Calculated properties

## rhombohedral K₂PbS₂O₈ (R3̄m, No. 166)
GGA-PBEsol results
calculated band gap: 4.52 eV

## tetragonal ordered Ga₀.₅Al₀.₅Sb (I4̄2d, No. 122)
GGA-PBEsol results
calculated band gap: 0.74 eV